{"compound": "rhombohedral CaTiSb2", "space_group": "#166", "system": "Ga on the Ti site (GaTi), sublattice concentration 1/7", "method": "BEEF-vdW", "density of states within about 0.4 eV of the Fermi level [states/eV per atom]": 0.475}
{"compound": "(001)-oriented orthorhombic Mg2Rh surface", "space_group": "#63", "system": "13.4 Å thick film", "method": "HSE06", "density of states within about 0.2 eV of the Fermi level [states/eV per atom]": 0.281}